Computed values

| crystal | space group | case | functional | remark | result |
|---|---|---|---|---|---|
| SnSeS4 | P2/m | - | DFT (LDA) | - | volume 20.8 Å³/atom |
| Ca2SnO4 | Pbam | -1.5% biaxial strain in the (001) plane | PET-MAD-S 1.6 (machine-learned potential) | without LO-TO splitting | top optical phonon 628 cm-1 |